{"compound": "low-density a-InGaZnO₄ (ρ = 4.75 g/cm³)", "system": "O atom (bonded to 1 In and 3 Zn; 3.04 Å from the defect) at an O vacancy (charge +2; the missing O was bonded to 1 Ga and 2 Zn; nearest metals Ga at 2.5 Å, Zn at 2.8 Å, Zn at 2.9 Å, In at 3.0 Å and Ga at 3.7 Å)", "method": "r2SCAN", "remark": "not checked against measurements; a learned potential made the glass; without the cell's charged background, about 0.2 eV higher per unit of positive charge; with the core hole its sign may differ", "initial-state O 1s core-level binding energy shift relative to the O average in the defect-free film [eV]": 0.63, "O 1s binding energy shift without final-state effects, relative to the same atom in the absence of the defect [eV]": 0.59}
{"compound": "amorphous In-Ga-Zn oxide (In:Ga:Zn = 10:1:1)", "system": "O atom (bonded to 3 In; 3.89 Å from the defect) at an O vacancy (charge 0; the missing O was bonded to 3 In; nearest metals In at 1.8 Å, In at 2.3 Å, In at 2.3 Å, In at 3.1 Å and In at 3.6 Å)", "method": "r2SCAN", "remark": "not checked against measurements; a learned potential made the glass; it may ionize in a larger cell; with the core hole its sign may differ", "initial-state O 1s core-level binding energy shift relative to the O average in the defect-free film [eV]": -0.25, "O 1s binding energy shift without final-state effects, relative to the same atom in the absence of the defect [eV]": -0.21}
{"compound": "amorphous mixed oxide of indium, gallium and zinc in the atomic proportions 1:2:1", "system": "O atom (bonded to 2 Ga and 1 Zn; 3.82 Å from the defect) at an O vacancy holding two H (charge +2; as one H on metal and a hydroxyl; the missing O was bonded to 2 In, 1 Ga and 1 Zn; nearest metals Zn at 2.0 Å, Ga at 2.1 Å, In at 2.5 Å, In at 2.9 Å and Ga at 3.2 Å)", "method": "r2SCAN", "remark": "not checked against measurements; a learned potential made the glass; without the cell's charged background, about 0.2 eV higher per unit of positive charge; with the core hole its sign may differ", "initial-state O 1s core-level binding energy shift relative to the O average in the defect-free film [eV]": 0.25, "O 1s binding energy shift without final-state effects, relative to the same atom in the absence of the defect [eV]": -0.02}
{"compound": "amorphous indium zinc oxide with an atomic In:Zn ratio of 1:3", "system": "O atom (bonded to 1 In and 3 Zn; 2.93 Å from the defect) at interstitial H (charge -1; as H on metal; nearest metals Zn at 1.6 Å, Zn at 1.7 Å, Zn at 2.6 Å, Zn at 2.6 Å and Zn at 2.8 Å)", "method": "r2SCAN", "remark": "not checked against measurements; a learned potential made the glass; usually not the lowest form at this charge; includes a lasting rearrangement of the glass; without the cell's charged background, about 0.2 eV higher per unit of positive charge; with the core hole its sign may differ", "initial-state O 1s core-level binding energy shift relative to the O average in the defect-free film [eV]": 0.48, "O 1s binding energy shift without final-state effects, relative to the same atom in the absence of the defect [eV]": 0.01}
{"compound": "amorphous mixed oxide of indium, gallium and zinc in the atomic proportions 4:1:1", "system": "O atom (bonded to 2 In and 1 Ga; 2.87 Å from the defect) at interstitial H (charge -1; as a hydroxyl; nearest metals In at 2.6 Å, In at 2.6 Å, Zn at 2.7 Å, In at 2.8 Å and In at 2.8 Å)", "method": "r2SCAN", "remark": "not checked against measurements; a learned potential made the glass; metals trap two of the electrons, and in HSE06 such forms are almost never as stable as charge +1; without the cell's charged background, about 0.2 eV higher per unit of positive charge; with the core hole its sign may differ", "initial-state O 1s core-level binding energy shift relative to the O average in the defect-free film [eV]": -0.17, "O 1s binding energy shift without final-state effects, relative to the same atom in the absence of the defect [eV]": -0.34}
{"compound": "amorphous In-Ga-Zn oxide (In:Ga:Zn = 1:3:2)", "system": "O atom (bonded to 1 In, 1 Ga and 1 Zn; to 1 In, 2 Ga and 1 Zn without the defect; 3.15 Å from the defect) at an O vacancy holding one H (charge -1; as H on metal; the missing O was bonded to 1 In, 1 Ga and 1 Zn; nearest metals Zn at 1.5 Å, Ga at 1.6 Å, In at 2.4 Å, Ga at 3.1 Å and Zn at 3.3 Å)", "method": "r2SCAN", "remark": "not checked against measurements; a learned potential made the glass; the structure isn't a minimum in HSE06; metals trap two of the electrons, and in HSE06 such forms are almost never as stable as charge +1; without the cell's charged background, about 0.2 eV higher per unit of positive charge; with the core hole its sign may differ", "initial-state O 1s core-level binding energy shift relative to the O average in the defect-free film [eV]": 0.18, "O 1s binding energy shift without final-state effects, relative to the same atom in the absence of the defect [eV]": 0.09}